DFT results

cubic ordered ZnTe$_{0.25}$S$_{0.75}$ (P-43m)
functional: PET-MAD-S 1.6+D3(BJ) (machine-learned potential)
highest zone-center phonon frequency of the computed cell: 294.6 cm-1
E$_{mix}$ (ref. ZnTe and ZnS, both F-43m): 54.24 meV atom⁻¹

tetragonal ordered Al$_{0.5}$Ga$_{0.5}$P (P-4m2)
functional: PET-OMat-S (machine-learned potential)
highest zone-center phonon frequency of the computed cell: 424.0 cm-1
E$_{mix}$ (ref. AlP and GaP, both F-43m): 1.218 meV atom⁻¹

cubic ordered CdSe$_{0.25}$S$_{0.75}$ (P-43m)
functional: PBEsol+D3(BJ)
highest zone-center phonon frequency of the computed cell: 291.8 cm-1
E$_{mix}$ (ref. CdSe and CdS, both F-43m): 4.088 meV atom⁻¹

zinc-blende ZnS (F-43m)
functional: PET-MAD-S 1.6+D3(BJ) (machine-learned potential)
highest zone-center phonon frequency of the computed cell: 329.6 cm-1

Ga2SeS, sheet
functional: PBE
highest zone-center phonon frequency of the computed cell: 332.3 cm-1

tetragonal SrCaPb$_2$Ti$_4$O$_{12}$ (I4/mmm)
functional: r2SCAN
highest zone-center phonon frequency of the computed cell: 836.3 cm-1

orthorhombic K$_2$AgSb (Cmcm)
functional: PBE
highest zone-center phonon frequency of the computed cell: 182.0 cm-1

tetragonal Cs$_2$SnCl$_2$I$_4$ (I4/mmm)
functional: PBEsol
highest zone-center phonon frequency of the computed cell: 267.6 cm-1

Cu3TaSe2S2 (Cmm2)
functional: PBEsol
highest zone-center phonon frequency of the computed cell: 406.7 cm-1
E$_{mix}$ (ref. Cu$_3$TaS$_4$ and Cu$_3$TaSe$_4$, both P-43m): -3.710 meV atom⁻¹

Hg2STe (Pmn21)
functional: Stillinger-Weber (force field)
highest zone-center phonon frequency of the computed cell: 336.6 cm-1

monoclinic HfGe$_5$N$_4$O$_6$ (Cm)
functional: PBEsol
highest zone-center phonon frequency of the computed cell: 819.6 cm-1

monoclinic Ge$_3$Sb$_2$Se$_2$STe$_3$ (Cm)
functional: PET-MAD-S 1.6 (machine-learned potential)
highest zone-center phonon frequency of the computed cell: 256.1 cm-1

tetragonal magnesium germanium diarsenide (MgGeAs$_2$) (I-42d)
functional: PBEsol
highest zone-center phonon frequency of the computed cell: 289.4 cm-1

orthorhombic ordered Rb$_{0.5}$Na$_{0.5}$O$_3$ (I222)
functional: SevenNet-l3i5 (machine-learned potential)
highest zone-center phonon frequency of the computed cell: 1022 cm-1
E$_{mix}$ (ref. NaO$_3$ and RbO$_3$, both I4/mcm): 12.03 meV atom⁻¹

Cs2SnBr2ClI3 (Fmm2)
functional: PBE
highest zone-center phonon frequency of the computed cell: 251.7 cm-1
E$_{mix}$ (ref. Cs$_2$SnCl$_3$I$_3$ and Cs$_2$SnBr$_3$I$_3$, both Fmm2): 0.077 meV atom⁻¹

wurtzite magnesium monoxide (P6$_3$mc)
functional: PBE
highest zone-center phonon frequency of the computed cell: 533.0 cm-1

tetragonal Sr$_2$CaPbO (P4/mmm)
functional: WC
highest zone-center phonon frequency of the computed cell: 282.7 cm-1

tetragonal Li$_2$Zn$_2$AsP (P-4m2)
functional: PBEsol
highest zone-center phonon frequency of the computed cell: 398.8 cm-1
E$_{mix}$ (ref. LiZnP and LiZnAs, both F-43m): 4.724 meV atom⁻¹

monoclinic BaSr$_3$Si$_4$N$_8$ (Cm)
functional: PET-MAD-S 1.6 (machine-learned potential)
highest zone-center phonon frequency of the computed cell: 1080 cm-1
E$_{mix}$ (ref. BaSiN$_2$ and SrSiN$_2$, both Cmce): 10.22 meV atom⁻¹